First-principles data

Task: estimate the HSE06 hybrid DFT result for tetragonal CdF2 (cadmium difluoride) [P42/mnm, #136].
Answer: formation energy -2.31 eV per atom
When CdF2 (C1 (fluorite), Fm-3m) is measured, the formation enthalpy is -700.4 kJ/mol (298.15 K).

Q: What does r2SCAN meta-GGA give for orthorhombic Ir2GaMnO5F3 [Pmn21, #31]?
A: The formation energy is -1.78 eV per atom.

Task: estimate the r2SCAN meta-GGA result for hexagonal PtOs3Hf9Si [P63/mmc, #194].
Answer: formation energy -0.61 eV per atom

Task: estimate the r²SCAN+rVV10 result for orthorhombic BeRuTi2P2 [Pmc21, #26].
Answer: formation energy -0.98 eV per atom

Task: estimate the r²SCAN+rVV10 result for monoclinic KCs2P7 [Cm, #8].
Answer: formation energy -0.48 eV per atom

Task: estimate the optB86b-vdW result for KBaSb [P63/mmc].
Answer: formation energy -0.89 eV per atom

Task: estimate the r2SCAN meta-GGA result for monoclinic PtNi3Cs4O8 [Cm, #8].
Answer: formation energy -1.26 eV per atom

Q: What does r²SCAN+D4 give for GaTeBr [Pnma]?
A: The formation energy is -0.67 eV per atom.

Q: What does r²SCAN+rVV10 give for monoclinic VNbO3F3 [C2, #5]?
A: The formation energy is -2.93 eV per atom.

Q: What does r2SCAN meta-GGA give for orthorhombic VZnO3 [Cmcm, #63]?
A: The formation energy is -2.23 eV per atom.

Task: estimate the r2SCAN meta-GGA result for hexagonal Pd3Os3W2 [P-6m2, #187].
Answer: formation energy 0.02 eV per atom

Q: What does r2SCAN meta-GGA give for tetragonal Sr2SiO4 (distrontium silicate) [I4/mmm, #139]?
A: The formation energy is -3.06 eV per atom.
In experiments on Sr2SiO4 (phase not stated), the formation enthalpy is -2304.5 kJ/mol (298 K).

Q: What does DFT (PBEsol) give for orthorhombic Pd4Ag3O12 [Immm, #71]?
A: The formation energy is -0.27 eV per atom.

Task: estimate the r2SCAN meta-GGA result for cubic Be20Fe2Re [Fd-3m, #227].
Answer: formation energy -0.06 eV per atom

Task: estimate the r2SCAN meta-GGA result for tetragonal Al4Zn5Mo3 [I4/mmm, #139].
Answer: formation energy -0.18 eV per atom

Task: estimate the r2SCAN meta-GGA result for orthorhombic Ar2K2PtS2 [Cmmm, #65].
Answer: formation energy -0.60 eV per atom